PBE+D3(BJ) run on Bi3SbSe6, neutral Bi-on-Se antisite (site 6 of 6) in a sheet, 20-atom cell (remark: doubtful) finished: E_vac − EF = 5.11 eV